Computed values

reaction Al(dmap)Cl* → AlCl* + dmap* on Al/Ni-terminated NiAl(110), dmap: 1-dimethylamino-2-propoxide / harmonic transition-state theory on rev-vdW-DF2 (remark: this method missed its lab check on barriers; DFT didn't follow the whole path) / log10 of the forward rate constant in s⁻¹ at 200 °C 0.4 / log10 of the forward rate constant in s⁻¹ at 300 °C 2.6 / log10 of the forward rate constant in s⁻¹ at 400 °C 4.2 / log10 of the reverse rate coefficient in s⁻¹ per surface site at 300 °C, for unit coverages of the reacting species 10.9
decomposition of surface-bound CCHCH2O to surface-bound CCHCHO and hydrogen adatom on Co(0001) / rev-vdW-DF2 (remark: this method missed its lab check) / transition-state energy relative to the adsorbed reactant 0.74 eV
gas-phase reaction Hf(OMe)4(thf) → Hf(OMe)4 + THF, thf: tetrahydrofuran / PBE0-D3(BJ) / R(Hf-O_LG) in the reactant, LG = leaving group 2.396 angstrom / total WMBO to the leaving ligand 0.23 / relaxed bond force constant k_relaxed for the bond that dissociates 51 N/m / q_Bader(LG), reactant (LG = leaving group) 0.03 e / electronic dissociation energy to unrelaxed fragments 92 kJ/mol
bare cubic TaN(100), distorted, N atom (bonded to 2 C and Si, and to Ta of the surface) of intact adsorbed SiMe3(NMe2), coverage 0.65 per nm² / r2SCAN ΔSCF on r2SCAN+rVV10 geometries (remark: its lab check passed, but had no case like this; the thin slab distorts; the surface is metastable, as it has a lower form; the slab is probably too thin, so it may be 0.4 eV off; at best metastable, as a reacted form is lower; the hole is probably overscreened in this small cell) / N 1s core-electron binding energy (CEBE) from EF on a scale anchored to one measured line 400.77 eV / ΔEB(N 1s) relative to the substrate line 2.35 eV / core-hole screening contribution to the N 1s BE shift relative to the substrate signal 1.60 eV
PtGe2 [Pnnm], r2SCAN structure, axes c < a < b / r2SCAN / ρ₀λ product along a (constant mean free path approximation) 19.8 ×10⁻¹⁶ Ω m² / product of bulk resistivity and electron mean free path for current along b, with constant mean free path 13.4 ×10⁻¹⁶ Ω m² / c-axis ρ₀λ figure of merit in the constant-mean-free-path approximation 18.8 ×10⁻¹⁶ Ω m² / ratio λ/⟨σ⟩ of mean free path to direction-averaged conductivity (constant λ) 16.8 ×10⁻¹⁶ Ω m²
interstitial Cl in amorphous In-Ga-Zn-O with an In:Ga:Zn atomic ratio of 2:1:1, at a site where it relaxes in charge state -1 to a chloride ion with one Cl–Ga bond of 2.56 Å and two Cl–In bonds of 2.62 and 2.66 Å, Fermi level at the CBM, relative to ½Cl2 / DD-PBE0 (remark: a learned potential made the glass; not checked against measurements; one site in one model; includes a lasting rearrangement of the glass) / formation energy of the defect in the -1 charge state -0.27 eV
Cu [Fm-3m], interstitial He at the coherent twin boundary on (111) / r2SCAN / Q_Bader(He), lowest-energy fault site -0.11 e / distance between helium and its closest atom at the energetically most favorable site in the fault 1.804 angstrom / Q_Bader(He), far from the fault -0.11 e / He nearest-neighbour distance far from the fault plane 1.809 angstrom / relaxation volume far from the fault 10.9 Å^3
free-standing HfO2 slab (parent phase: polar orthorhombic Pca21, orientation: (111), cation layers: 5), polarization along c, 1 Cl⁻ adsorbed on the positive surface and 1 H⁺ on the negative surface per 45 Å² cell / r2SCAN+rVV10 (remark: not checked against measurements) / interlayer relaxation between cation layers 1 and 2 relative to the bulk (numbered from the positive polar surface) 0.0 % / interlayer relaxation between cation layers 2 and 3 relative to the bulk (numbered from the positive polar surface) -0.2 % / interlayer relaxation between cation layers 3 and 4 relative to the bulk (numbered from the positive polar surface) 0.1 % / interlayer relaxation between cation layers 4 and 5 relative to the bulk (numbered from the positive polar surface) -0.4 %
the reaction SiFI* → SiI* + F* on Ni/Si-terminated NiSi(010) (axes b < a < c) / harmonic transition-state theory on optB88-vdW//rev-vdW-DF2 (remark: the same calculation in rev-vdW-DF2 missed its lab check on barriers; a much lower path may exist) / log10 of the forward rate constant in s⁻¹ at 200 °C 0.6 / log10 of the forward rate constant in s⁻¹ at 300 °C 2.7 / log10 of the forward rate constant in s⁻¹ at 400 °C 4.2 / log10 of the reverse rate coefficient in s⁻¹ per surface site at 300 °C, for unit coverages of the reacting species 1.4
gas-phase negative ion formation via e⁻ + ReOCl2 → ReCl2⁻ + O / PBE0-D3(BJ)//ωB97X-D3(BJ) (remark: not checked against measurements) / 0 K thermochemical threshold energy 4.24 eV
reaction Mo((CH3)3CN)2(N(CH3)2)2* + O* → Mo(CH3C(CH2)(CH3)N)((CH3)3CN)(N(CH3)2)2* + OH* on Mo(110) / optB88-vdW//rev-vdW-DF2 (remark: this method puts whole depositions too far uphill) / ΔE of reaction with adsorbates at infinite separation 0.87 eV
4H-SiC [P63mc, no. 186], H-Cl pair (H_i–Cl_C), 4H polytype, carbon k site, +1 charge state, spin-1/2, approximate point group C1 / HSE06 / summed spin population Σρ(C) 0.25 electrons / summed spin population Σρ(Cl) 0.02 electrons / summed spin population Σρ(H) 0.00 electrons / summed spin population Σρ(Si) 0.72 electrons
clean (0001) surface of ruthenium, reaction [C5H14NSi]* + Hf(OtBu)4 → OtBu* + [C5H14NSi]Hf(OtBu)3* (Hf(OtBu)4 = tetrakis(tert-butoxo)hafnium) at a full inhibitor layer of (dimethylamino)trimethylsilane (bound by SiMe3(NMe2) → SiC5H14N* + ½ H2; 1.9 per nm²), less one molecule per cell,, in-plane cell area 1.57 nm² / rev-vdW-DF2//r2SCAN+rVV10 (remark: not checked against measurements; from a constrained structure, not a true saddle) / saddle-point energy relative to the isolated reactants 1.94 eV / activation energy from the adsorbed state 2.91 eV
the gas-phase reaction SnEt4 + H2O → SnEt3(OH) + C2H6 / transition-state theory on PBE0-D3(BJ) (remark: not checked against measurements; the barrier from the reactants' complex may be much higher) / log10 of the pseudo-first-order rate coefficient (s⁻¹) at 200 °C under 100 Pa of the co-reactant -12.1 / log10 of the pseudo-first-order rate coefficient (s⁻¹) at 300 °C under 100 Pa of the co-reactant -9.5 / log10 of the pseudo-first-order rate coefficient (s⁻¹) at 400 °C under 100 Pa of the co-reactant -7.7
bare W(110), reaction [I]* + HfCp(NMe2)3 → NMe2* + [I]Hf(C5H5)(NMe2)2 (HfCp(NMe2)3 = (cyclopentadienyl)tris(dimethylamido)hafnium) at a full inhibitor layer of iodoethane (bound by EtI → C2H4* + I* + ½ H2; 2.7 per nm²), 1.48 nm² cell, gas at 10 Pa / transition-state theory on rev-vdW-DF2//r2SCAN+rVV10 (remark: not checked against measurements; with estimated vibrations) / decadic logarithm of the rate coefficient in s⁻¹ for reaction out of the adsorbed state at 250 °C -8.4
substitutional Sn on the P site in freestanding single-layer black phosphorus / dielectric-dependent range-separated hybrid r2SCAN (remark: depends on the cell's size; such values missed their lab check) / acceptor ionization energy (0/−) 1.03 eV / transition level ε(0/−) measured down from the CBM 1.12 eV / ε(0/-1) vs. vacuum -4.73 eV